Calculated properties

Rh$_2$Pt (Immm); DFT-r2SCAN; ρ: 15.58 g/cm³; E$_{hull}$ (compound itself excluded from the hull): 2 meV per atom; cohesive energy: 5.52 eV per atom; electronic DOS g(E$_F$): 1.52 per eV per atom
chalcopyrite AgAlS2 (I-42d); DFT-r2SCAN; ρ: 3.89 g/cm³; E$_{hull}$ (compound itself excluded from the hull): -79 meV per atom; cohesive energy: 4.01 eV per atom [experimental value: density = 3.94 g/cm³ (chalcopyrite)]
Dy$_4$MgAl$_3$B$_{16}$ (Pmm2); DFT-r2SCAN; ρ: 6.24 g/cm³; E$_{hull}$ (compound itself excluded from the hull): 27 meV per atom; electronic DOS g(E$_F$): 0.11 per eV per atom
K$_2$HgCl$_4$ (Cmmm); r2SCAN+rVV10; ρ: 3.07 g/cm³; E$_{hull}$ (compound itself excluded from the hull): 45 meV per atom; cohesive energy: 2.77 eV per atom